DFT results

Calculations on a lone Zr adatom at a step of Mo(110) whose edge runs along a close-packed row with transition-state theory on PBEsol with r2SCAN+rVV10's prefactor (remark: the same calculation in r2SCAN+rVV10 missed its lab check on barriers; the prefactor is assumed, and may be tenfold off) yield a rate per path of descending the step by exchange (25 °C) of 0.0022 s⁻¹, a rate per path of descending the step by exchange (100 °C) of 2.1 s⁻¹, a rate per path of descending the step by exchange (250 °C) of 5500 s⁻¹ and a rate per path of descending the step by exchange (400 °C) of 430000 s⁻¹.